Simulation summary

surface reaction NH* + O* → OH* + N* on the Si-terminated NbSi$_2$(10$\bar{1}$2) surface by rev-vdW-DF2 (remark: this method missed its lab check; the surface itself rearranges) => energy barrier measured from the isolated adsorbed reactants 1.09 eV
a-SiO$_2$ with an OH site density of 4.1 sites/nm², reaction [C4H12NSi]* + Mo(C6H6)2 → [C4H12NSi]Mo(C6H6)* + C6H6 at a full inhibitor layer of bis(dimethylamino)dimethylsilane (bound by SiMe2(NMe2)2 + H* → SiC4H12N* + C2H7N; 2.1 per nm²), supercell area of 1.45 nm² by optB88-vdW//r2SCAN+rVV10 (remark: not checked against measurements; from a constrained structure, not a true saddle; one patch of a glass that a learned potential made; the slab has a lower form) => transition-state energy relative to the adsorbed state 1.89 eV
SiBrI(ads) on TiSi$_2$(021) (C49 structure, Si termination, a < c < b) by RPBE//rev-vdW-DF2 (remark: the same calculation in rev-vdW-DF2 missed its lab check) => energy of formation from HBr(g), SiH$_4$(g), HI(g) and H$_2$(g) -1.33 eV
a-In-Ga-O (In:Ga = 3:1) containing an O_i defect, site that forms a peroxide in charge state 0, with one O bonded to Ga at 1.90 Å and In at 2.24 and 2.45 Å and the other to In at 2.18 and 2.28 Å, E$_F$ at the CBM, referenced to ½O$_2$ by HISS (remark: a learned potential made the glass; not checked against measurements, and a related check on crystals missed; one site in one model) => formation energy of the defect in the 0 charge state 0.68 eV, formation energy of the defect in the -2 charge state -1.14 eV
ligand substitution [Sc(H$_2$O)$_7$]³⁺ + NO$_3$⁻ → [Sc(NO$_3$)(H$_2$O)$_5$]²⁺ + 2 H$_2$O in water, ligand, in any protonation state: nitrate by PBE0-D3(BJ)/SMD//B3LYP-D4 with 12 explicit outer waters (remark: the same calculation in ωB97M-V/SMD missed its lab check; the method's mean absolute error on like measurements is 2.2 log units; a species may have a lower form) => log10 of the complex formation constant at 25 °C 4.7
amorphous InGaZnO4 (cooled at 270 K/ps), H atom (neighbours In at 1.76 Å (which has 4 O), Zn at 2.10 Å (4 O); nearest O at 2.50 and 2.60 Å) at interstitial H (charge -1; as H on metal; nearest metals In at 1.8 Å, Zn at 2.1 Å, In at 2.8 Å, Ga at 3.1 Å and Zn at 3.3 Å) by LAK on r2SCAN geometries (remark: such values missed their lab check, which had only other elements; a learned potential made the glass; usually not the lowest form at this charge; includes a lasting rearrangement of the glass) => ²H C_Q 0.066 MHz, EFG tensor asymmetry 0.10
Ag substituting for Ta in amorphous Ta$_{50}$N$_{32}$O$_{18}$, site average by RPBE on r2SCAN geometries (remark: not checked against measurements; a learned potential made the glass) => E$_f$ of the substitutional defect relative to bulk Ag and bulk Ta 2.02 eV
germanium (Ge), Rh$_{\mathrm{Ge}}$ defect, N↑ − N↓ equivalent to 0 μB at q = +1 and 1 μB at q = 0 by HISS + one-dimensional multiphonon theory with HSE06 coupling (remark: the carrier changes its orbital on the way; from an extrapolated curve; such values missed their lab check badly, and real capture can be far faster) => direct NMP hole capture cross section, 300 K, charge state 0 9.5e-16 cm²
gas-phase reaction CH3CH2I → C2H4 + HI by PBE0-D3(BJ) => imaginary frequency of the transition state (magnitude) 1372 1/cm, C-H bond length in the transition state (breaking bond) 1.254 angstrom, C-I bond length in the transition state (breaking bond) 3.044 angstrom, forming I-H bond distance at the TS 2.141 angstrom
beta-trisilicon tetranitride in P6$_3$/m, vanadium on the silicon site, each chemical potential set to the energy per atom of the pure element by rev-vdW-DF2 with HSE06 band edges (remark: not checked against measurements) => defect formation energy at mid-gap 1.91 eV, favored charge state for the Fermi level at the gap center 0.00 e
neutral As atom interacting with a neutral Ta atom in vacuum, lowest-energy electronic solution found, vs. two non-interacting atoms by scalar-relativistic ωB97M-V (remark: not checked against measurements) => interaction potential at an internuclear distance of 0.8 Å 482.5 eV, interaction potential at an internuclear distance of 0.9 Å 295.5 eV
hydroxylated α-Al2O3(0001), with 15.3 bridging OH per nm², reaction O-AlMe(OiPr)* → O-AlMe(OH)* + MeCH=CH2 (alkene elimination; following O-H* + AlMe2(OiPr) → O-AlMe(OiPr)* + CH4; the grafted Al is bonded to one O and one OH of the surface), 1.37 nm² cell by transition-state theory on ωB97M-V//r2SCAN+rVV10 (remark: not checked against measurements) => common logarithm of the reaction rate constant over the barrier (s⁻¹) at T = 100 °C -16.1, common logarithm of the reaction rate constant over the barrier (s⁻¹) at T = 200 °C -10.0, common logarithm of the reaction rate constant over the barrier (s⁻¹) at T = 300 °C -6.0, common logarithm of the reaction rate constant over the barrier (s⁻¹) at T = 400 °C -3.2
amorphous InGaZnO_x (In/Ga/Zn molar ratio 2/1/1), O atom (neighbours Ga at 1.88 Å (which has 5 O), In at 2.07 Å (6 O), In at 2.20 Å (6 O)), defect-free quenched configuration #1, spectral broadening 1 eV, measured ZnO peak used as the energy calibration standard by r2SCAN with half a core hole (remark: not checked against measurements; a learned potential made the glass) => O K-edge σ$_{abs}$ at peak 1 of 4 1.25 Mb, X-ray absorption cross-section σ at the 2nd of 4 O K-edge peaks 0.72 Mb, O K-edge absorption cross section at the 3rd of 4 peaks 0.72 Mb, O K-edge absorption cross section at the 4th of 4 peaks 0.73 Mb
3C-carborundum, Ni$_{\mathrm{Si}}$ defect, defect charge -1, spin moment 3 μ$_B$, concentration 1·10²⁰ cm⁻³, neglecting scattering by free electrons and holes by HSE06 (partly with r2SCAN force constants) + T-matrix and Boltzmann transport (remark: the same calculation in r2SCAN missed its lab check on dopants that give free carriers; the defect's scattering is probably a little low; leaves out scattering by the defect's spin or reorientation; may not be converged in the phonon mesh; from a small supercell, whose images affect the defect strongly) => LTC at 300 K with the defect modelled solely by changes in interatomic force constants 378 W/m-K
C in Fd-3m, N on C's site, charge 0, spin 1/2, about C3v symmetry, nucleus: N with 3 C at 1.47 Å, part of the defect, 2.04 Å from the atom with the most spin by DD-PBE0 on HSE06 geometries => isotropic hyperfine parameter A$_{iso}$ of ¹⁴N 80.0 MHz, ¹⁴N dipolar HFCC A$_{dip}$ (A∥ = A$_{iso}$ + 2A_dip) 10.7 MHz, ¹⁴N nuclear quadrupole coupling constant -5.64 MHz, Voronoi spin population of the atom 0.182 electrons
CH$_2$NCCH on Ni/Si-terminated NiSi(111) by r2SCAN+rVV10//rev-vdW-DF2 (remark: the same calculation in rev-vdW-DF2 missed its lab check on binding energies) => G$_{ads}$ (harmonic), 10 Pa, 200 °C -2.70 eV, G$_{ads}$ (harmonic), 10 Pa, 300 °C -2.38 eV, G$_{ads}$ (harmonic), 10 Pa, 400 °C -2.07 eV
decomposition of surface-bound CH$_3$O to surface-bound HCHO and hydrogen adatom on Rh(211) by harmonic transition-state theory on optB88-vdW//rev-vdW-DF2 (remark: the same calculation in rev-vdW-DF2 missed its lab check on barriers) => log10 of the forward rate coefficient in s⁻¹ at 200 °C 6.4, log10 of the forward rate coefficient in s⁻¹ at 300 °C 7.5, log10 of the forward rate coefficient in s⁻¹ at 400 °C 8.2, log10 of the site-normalized backward rate constant in s⁻¹ at unit coverages, 300 °C 6.2
tetragonal zirconium trialuminide, D0_23 structure by RPBE => cell length a 4.0425 angstrom, lattice parameter c 17.4326 angstrom; vs measured: a = 4.011, c = 17.32 Å (ZrAl3 type (DO23))
clean m-HfO$_2$($\bar{1}$11), surface Hf atom (bonded to 6 O, and to N of the adsorbate; 0.9 Å below the adsorbate-free surface's top heavy atom; one of 3 alike) beside the adsorbed product of the step Hf(NMe2)4 → Hf(NMe2)3* + NMe2*, 0.76 nm⁻² coverage by r2SCAN ΔSCF on r2SCAN+rVV10 geometries (remark: its lab check passed, but had no case like this; its calibration, in a metal, may not carry over; the product may have lower forms; less sure for a transition metal in a compound) => BE(Hf 4f7/2) relative to E$_{vac}$ of the surface prior to adsorption (single-line experimental calibration) 21.53 eV
gallium monoarsenide (GaAs) in P6$_3$mc, intrinsic I$_2$ fault on the (0001) plane by DFT (r2SCAN) => fault energy per unit area -55.6 mJ/m², unrelaxed fault energy -53.7 mJ/m²
N$_2$ adsorbed on silicon (100)-(2×1) with one NH$_2$ and one H on every dimer, the NH$_2$ groups lined up on the same side of the row, not dissociated, surface concentration 0.85E14 cm-2 by r2SCAN+rVV10 => d$_{min}$(N_ads···H_surf), nonbonded 2.50 angstrom, largest change in d(N–N) from the free to the adsorbed molecule 0.000 angstrom
gas-phase ion-pair formation e⁻ + MoO2(OEt) → MoO2⁻ + OEt⁺ (rearranged) + e⁻ by r2SCAN-D4//ωB97X-D3(BJ) (remark: not checked against measurements) => thermodynamic threshold energy at 0 K 8.84 eV
clean NiAl(110) slab, F atom (bonded to Mo, and to Al of the surface; F-Mo 2.08 Å, F-surface Al 1.82 Å; one of 2 alike) of intact adsorbed MoF6, 1.08 nm⁻² coverage by RPBE ΔSCF on r2SCAN+rVV10 geometries (remark: not checked against measurements; partly dissociated, with a bond stretched by over 18%) => F 1s core-electron binding energy shift (ΔCEBE) relative to F bound to Mo in an isolated MoF$_6$ molecule once the adsorbate-free substrate's work function is added -3.42 eV
the gas-phase reaction SiCl3 → SiCl2 + Cl by a collision-limit estimate on ωB97M-V//PBE0-D3(BJ) (remark: not checked against measurements) => upper bound on log10(k∞/s⁻¹) at 200 °C -12.8, upper bound on log10(k∞/s⁻¹) at 300 °C -7.7, upper bound on log10(k∞/s⁻¹) at 400 °C -4.1
Sb-doped monoclinic ZrO$_2$ (P21/c) with Sb on 12.5% of cation sites and charge-compensating vacancies on 3.12% of O sites, unstressed, disorder represented by a single Zr$_{28}$Sb$_4$O$_{62}$ quasirandom cell by r2SCAN+rVV10 (remark: not checked against measurements) => tr(ε$_∞$)/3 5.10
bixbyite diindium trioxide, W$_{\mathrm{i}}$ defect by hybrid DFT (HSE06) (remark: a lower state may be missing; spin-orbit coupling matters here, and is left out; a less sure level; may be too deep; less sure for a partly filled d or f shell; the host's gap may be too narrow; this method missed its lab check) => charge-state transition level (3+/4+) referenced to the VBM 2.30 eV, charge-state transition level (3+/4+) under the CBM 0.31 eV
gas-phase reaction TaF5(CO) → TaF5 + CO by PBE0-D3(BJ) => initial-state Ta-C bond length for the ligand that is lost 2.504 angstrom, Wiberg-Mayer bond order to the leaving group (total) 0.29, k$_{rel}$ (relaxed force constant) of the bond undergoing dissociation 50 N/m, Bader charge of the leaving ligand in the reactant 0.07 e, unrelaxed electronic dissociation energy 61 kJ/mol
model native oxide of Mo: a-MoO$_3$, 4.1 OH nm⁻², reaction Ru(dmpd)2 → Ru(dmpd)* + dmpd* (Ru(dmpd)2 = bis(2,4-dimethylpentadienyl)ruthenium), supercell area of 1.46 nm² by optB88-vdW//r2SCAN+rVV10 (remark: r2SCAN+rVV10 missed its lab check on barriers; from a constrained structure, not a true saddle; one patch of a glass that a learned potential made) => apparent activation energy relative to the separated reactants 0.51 eV
reaction Ru(PhEt)(chd)* + O* → Ru(chd)* + cyclo[C(CH2CH3)(O)CHCHCHCHCH]* on Ru(0001) precovered with 7.5 O per nm², 1.59 nm² cell, PhEt: ethylbenzene, chd: 1,3-cyclohexadiene by RPBE//rev-vdW-DF2 (remark: only an estimate, as no saddle converged) => energy barrier measured from the isolated adsorbed reactants 2.21 eV
unsupported 6-cation-layer slab model of the brookite TiO$_2$ (100) surface, Miller indices based on a 9.2 × 5.4 × 5.1 Å unit cell, relaxed in-plane lattice constants, areas taken before relaxation, unpassivated by r2SCAN+rVV10 (remark: not checked against measurements) => interlayer spacing between cation layers 1 and 2 (numbered from the surface, averaged over both faces) 2.228 angstrom, interlayer spacing between cation layers 2 and 3 (numbered from the surface, averaged over both faces) 2.187 angstrom, interlayer spacing between cation layers 3 and 4 (numbered from the surface, averaged over both faces) 2.293 angstrom
baddeleyite-type (P21/c) HfO$_2$ with 12.5% V substitution and 3.12% charge-compensating vacancies, both as a share of cation sites, unstressed, disorder represented by a single Hf$_{27}$V$_4$O$_{64}$ quasirandom cell by r2SCAN+rVV10 => monoclinic β angle 98.2 °, volume/cation 34.00 Å^3
gaseous Rh(Me-amd)(C2H4)⁺, doublet, cation of: (N,N'-dimethylacetamidinato)(ethylene)rhodium by ωB97X-D3(BJ) => Hirshfeld charge of the rhodium atom 0.50 e, Hirshfeld charge on the N,N'-dimethylacetamidinato ligand 0.38 e, net charge on the bound ethylene molecule from Hirshfeld population analysis 0.12 e, Rh Hirshfeld spin population 0.59, Hirshfeld spin population on the N,N'-dimethylacetamidinato ligand 0.42, Hirshfeld spin population on the ethylene ligand -0.01